PET-OMAD-S (machine-learned potential) run on Li2Zn2PN [P-4m2] finished: volume = 12.3 Å³/atom
PBE run on ordered Ge0.5Si0.5C [P-4m2], -1% biaxial strain in the (100) plane finished: volume = 11.2 Å³/atom